Computed values

At the scalar-relativistic Hartree-Fock level, a free pair of neutral vanadium and rhenium atoms (lowest state identified, atoms colliding head-on, vs. initial relative kinetic energy) (remark: not checked against measurements; lacks spin-orbit coupling, which matters here) shows a distance of closest approach (at 10 eV) of 1.567 Å, a distance of closest approach (at 30 eV) of 1.298 Å and a distance of closest approach (at 100 eV) of 1.053 Å.

According to LAK on r²SCAN geometries, an O atom (bonded to 2 In and 1 Ga; 3.43 Å from the defect) at interstitial H (charge -1; as a hydroxyl; nearest metals Zn at 2.5 Å, Ga at 2.6 Å, In at 2.8 Å, In at 2.9 Å and In at 3.0 Å) in non-crystalline In–Ga–Zn oxide with [In]:[Ga]:[Zn] = 2:3:1 (remark: such values missed their lab check; a learned potential made the glass; metals trap two of the electrons, and in HSE06 such forms are almost never as stable as charge +1; includes a lasting rearrangement of the glass) has a quadrupole coupling C_Q of ¹⁷O of 4.54 MHz.

According to r²SCAN+rVV10, the reaction Al-O + NH3 → Al-NH2 + H-O of one molecule with one Al-O bond in a-Al₂O₃ (single 1.88 Å bond picked for low TS energy, attacked Al 5-fold coordinated by O, leaving O 3-fold coordinated by Al with its other bonds at 94° and 131° to this one) (remark: this method missed its lab check on reaction energies; a learned potential made the glass; other bonds change too; the search is unsure in glasses with a metal; the attacked bond doesn't fully break) has a reaction energy (from the free gas and the empty glass, negative if favourable) of 0.12 eV.

At the detailed balance with unit sticking on optB88-vdW//rev-vdW-DF2 level, CH₃CH₂CH₃/Mo(110) (remark: the same calculation in rev-vdW-DF2 missed its lab check on binding energies) shows a log10 of the desorption rate constant in s⁻¹ (200 °C) of 10.8, a log10 of the desorption rate constant in s⁻¹ (300 °C) of 11.5 and a log10 of the desorption rate constant in s⁻¹ (400 °C) of 11.9.